Simulation summary

With DFT (PBEsol), we obtain for Hf$_{9}$Ni$_{11}$ in I4/m a density of states within about 0.4 eV of the Fermi level of 0.685 states/eV per atom. Calculations on AgAuCu$_{4}$Y$_{6}$ in I4/mmm with DFT (PBEsol) yield a density of states within about 0.4 eV of the Fermi level of 0.723 states/eV per atom, a shear modulus (Hill average) of 34.94 GPa, a Young's modulus (Hill average) of 91.61 GPa, an elastic constant C11 of 128.5 GPa, an elastic constant C12 of 50.48 GPa and an elastic constant C13 of 61.04 GPa. With OFR2, we obtain for Al$_{4}$Co$_{4}$TaTi$_{3}$ in Pmm2 a density of states within about 0.4 eV of the Fermi level of 0.985 states/eV per atom. Calculations on Np$_{2}$Te$_{5}$ in P4$_{2}$/nmc (+1.5% uniaxial strain parallel to [110]) with DFT (r2SCAN) yield a density of states within about 0.4 eV of the Fermi level of 0.879 states/eV per atom, a spin polarisation near the Fermi level of 52.22 %, a largest spin moment on one atom of 3.656 μB, an energy relative to the unstrained cell of 0.635 meV/atom and a uniaxial stress, positive in tension of 0.404 GPa.